Simulation summary

Na2BaHg3As3 [P-62m, no. 189] was studied in DFT (r2SCAN), where its volume equals 28.1 Å³ per atom.

HfOBr2 [Imm2] was studied in r2SCAN+rVV10, where its volume equals 24.4 Å³ per atom.

Within DFT (PBEsol), Ni5PdGaTe2 [I4mm, no. 107] is found to have a volume of 15.1 Å³ per atom.

Within DFT (r2SCAN), Rh3Tl2S2 [R-3m, no. 166] is found to have a volume of 18.8 Å³ per atom.